In-Ga-Zn oxide (amorphous, 1:1:2 metal atomic ratio), O atom (bonded to 2 In, 1 Ga and 1 Zn; 2.98 Å from the defect) at an O vacancy holding one H (charge +1; as H on metal; the missing O was bonded to 1 In, 1 Ga and 2 Zn; nearest metals Zn at 2.0 Å, Zn at 2.0 Å, In at 2.2 Å, Ga at 2.5 Å and Zn at 3.4 Å) by LAK on r2SCAN geometries (remark: such values missed their lab check; a learned potential made the glass; the sign means little, as η is near 1) => ¹⁷O C_Q -2.35 MHz
2H-WSe2:V (P63/mmc, [V] = 5.0×10²⁰ cm⁻³, 3.12% of W sites), layered bulk, periodic dopants (q = 0), undoped r2SCAN+rVV10 cell, w/o SOC by TASK on r2SCAN+rVV10 geometries (remark: not checked against measurements) => relative band velocity at EF (doped/undoped, with the dopant-array band-folding correction) 0.95, spectral weight of the unfolded band at the Fermi surface 72 %, relative V weight in the band's Fermi-surface states 14 %, projected weight of the undoped band on the atom to be replaced, at the Fermi surface 2.3 %